Calculated properties

loss of one O atom from adsorbed OC(O)CHC(O)O to the Pt(111) surface, leaving OC(O)CHCO* and O* by RPBE//rev-vdW-DF2 → E_TS − E_IS, with the adsorbed reactant as initial state 0.98 eV